Crystal, Space group, Case, Theory, Result
Cu₅Eu₂Si₈, P-3m1, -, PBE+U, lattice constant a 4.087 Å; lattice constant c 17.74 Å
NiTiZr₂Si₄, Pm, "(010) biaxial strain, ε = -1%", PBE, density of states within about 0.2 eV of the Fermi level 0.526 states/eV per atom